Simulation summary

When a C atom (bonded to 3 H and Al) of intact adsorbed AlMe3 on bare Rh(111) (coverage 1.01 per nm²) is calculated with RPBE ΔSCF on r2SCAN+rVV10 geometries (remark: its lab check passed, but had no case like this), the BE(C 1s) relative to the Fermi edge with single-line experimental calibration is 283.34 eV.
When a vacuum-separated HfO2 (001) slab containing 6 cation planes and constructed from the non-centrosymmetric orthorhombic structure (space group Pca2_1) (polar c axis, Cl⁻ adsorption on the positive face and H⁺ adsorption on the negative face, 1 of each per 26 Å² surface cell) is calculated with PBEsol on r2SCAN+rVV10 geometries (remark: not checked against measurements), the γ_surf (mean of both faces, relative to the crystal and free HCl at 0 K) is 1.19 J/m2, the energy with respect to the bulk monoclinic (P21/c) phase and isolated HCl at 0 K is 383.0 meV per cation and the energy of the uncleaved crystal above the bulk monoclinic phase (space group P21/c) is 60.0 meV per cation.
When an isolated pair of neutral Mn and Cd atoms (lowest electronic state found, relative to the separate atoms) is calculated with scalar-relativistic r2SCAN (remark: not checked against measurements), the interaction potential at an internuclear distance of 2.2 Å is 1.238 eV, the interaction potential at an internuclear distance of 2.4 Å is 0.555 eV, the interaction potential at an internuclear distance of 2.6 Å is 0.153 eV, the interaction potential at an internuclear distance of 2.8 Å is -0.039 eV and the interaction potential at an internuclear distance of 3 Å is -0.121 eV.
When an inhibitor layer of phenol (bound by phenol + OH* → C6H5O* + H2O) on amorphous SiO2 with 4.1 OH per nm² (1.45 nm² cell) is calculated with rev-vdW-DF2//r2SCAN+rVV10 (remark: r2SCAN+rVV10 missed its lab check on layers' densities and losses; one patch of a glass that a learned potential made; the slab has a lower form; this layer may not form), the ΔE_rxn per added molecule, 0 → 0.7 nm⁻² is -0.28 eV, the ΔE_rxn per added molecule, 0.7 → 1.4 nm⁻² is -0.04 eV, the ΔE_rxn per added molecule, 1.4 → 2.1 nm⁻² is 0.04 eV, the ΔE_rxn per added molecule, 2.1 → 2.8 nm⁻² is -0.19 eV, the ΔE_rxn per added molecule, 2.8 → 3.4 nm⁻² is -0.22 eV and the ΔE_rxn per added molecule, 3.4 → 4.1 nm⁻² is 0.27 eV.